DFT results

compound & method & result \\
\hline
film of cubic PbSe(100) on cubic Ge(100) & r²SCAN+rVV10 with HSE06 band edges & valence-band offset (PbSe minus Ge) -0.390 eV; conduction-band offset (PbSe minus Ge) -0.750 eV \\
Fm-3m GeTe(100) on I4/mmm BaO2(001) & r²SCAN+rVV10 with HSE06 band edges & valence-band offset (GeTe minus BaO$_{2}$) 1.62 eV; conduction-band offset (GeTe minus BaO$_{2}$) -1.95 eV \\
R-3m AgScO2(11-20) on P63/mmc MoTe2(0001), fit 2 & r²SCAN+rVV10 with HSE06 band edges & valence-band offset (AgScO$_{2}$ minus MoTe$_{2}$) -0.453 eV; conduction-band offset (AgScO$_{2}$ minus MoTe$_{2}$) 1.86 eV \\
film of orthorhombic GeS(001) on monoclinic ScAl$_{3}$N$_{4}$(010) [wurtzite (11-20)] & r²SCAN+rVV10 with HSE06 band edges & valence-band offset (GeS minus ScAl$_{3}$N$_{4}$) 1.75 eV; conduction-band offset (GeS minus ScAl$_{3}$N$_{4}$) -1.60 eV \\